Calculations on Al5As3S3 [Pmm2] with r²SCAN yield a refractive index for light polarized along the a axis of 2.496, a nb of 2.410 and a n (E ∥ c) of 2.471.

With r²SCAN, we obtain for strontium nickel oxide (SrNiO3) [P6_3mc] a no of 2.122 and a n (E ∥ c) of 2.829.